## La₂Zn₃Al in Cm, no. 8
PET-OMAD-S (machine-learned potential) results
enthalpy of formation: -0.40 eV/atom